crystal & system & method & remark & largest change in Co-Co bond length on adsorption [Å] \\
\hline
dicobalt hexacarbonyl tert-butylacetylene adsorbed on bare α-Al2O3(0001) & coverage 0.73 per nm², intact & r2SCAN+rVV10 & a bond of the surface opens & 0.031 \\